Calculated properties

* Cu(Me-amd) adsorbed on Al-terminated θ-CuAl2(001) precovered with 15.7 Al per nm², 1.46 nm² cell, Me-amd: N,N'-dimethylacetamidinate: rev-vdW-DF2 (remark: the surface itself rearranges; an adsorbed state may be short-lived) minimum adsorbate–surface Cu–Al distance 2.46 Å, minimum adsorbate–surface N–Al distance 1.90 Å, Cu-N bond length of the adsorbed species 2.00 Å, max. C-N bond length (adsorbate) 1.46 Å, C–C bond length in the adsorbate 1.51 Å